MoS2, sheet, two layers, turned 180°, S over Mo | DFT (LDA) | ionization energy 5.6 eV
TaS2, sheet, two layers, turned 180°, S over S | rSCAN | vacuum work function 6.1 eV
AlInGaP3 (#6), (1,1) superlattice | GFN1-xTB (tight binding) | volume per atom 23 Å³/atom
HfZrSeSTe2 (#6), (1,1) superlattice | PBE+D3(BJ) | mean interatomic distance between selenium and its 3 nearest neighbouring atoms 2.660 Å | mean interatomic distance between sulfur and its 3 nearest neighbouring atoms 2.540 Å
ZnCdHg2S4 (#6), (1,1) superlattice | PW91 | electron effective mass m* 0.07 m_e
NiCuAl (P3m1) | PET-OMat-S (machine-learned potential) | formation energy from the elements -0.2 eV per atom
Fe2Co2NiPt (#99), (1,1) superlattice | DFT-PBE | density of states N(E) averaged over approximately E_F ± 0.4 eV 1.111 states/eV per atom | spin polarization near the Fermi level -60.05 % | maximum spin magnetic moment on a single atom 2.705 Bohr magnetons
GeSb2S4, 2D sheet | DFT (LDA) (remark: doubtful) | conduction band minimum below the vacuum level 6.0 eV
HfMgZn4 (#216), (1,1) superlattice | PET-MAD-S 1.6 (machine-learned potential) | bulk modulus B 86 GPa
InGaSSe, sheet | MACE-MPA-0+D3(BJ) (machine-learned potential) | formation energy from the elements -0.5 eV per atom
FeRuCo2Ni2 (Pc), 2 + 2 superlattice | DFT (LDA) | net magnetic moment μ 1.0 Bohr magnetons per atom
copper iodide, 2D sheet, bilayer, 0° twist, I atop Cu | PBE+D3(BJ) | a 4.082 Å | mean nearest-neighbour distance 2.593 Å | height difference Δz between the highest and lowest atoms 10.96 Å | vertical separation of the two layer centers 7.110 Å
BaSrTiRuO6 (#123), (2,2) superlattice | DFT-PBE | volume per atom 13 Å³/atom
PtSeTe, 2D sheet | DFT (LDA) | formation energy from the elements -0.2 eV per atom
GeSiO4 (P21) | MACE-MPA-0+D3(BJ) (machine-learned potential) | formation energy from the elements -2.4 eV per atom
bismuth telluride, 2D sheet | RPBE+D3 (remark: doubtful: it includes the strain energy of another functional's geometry) | formation energy from the elements -0.2 eV per atom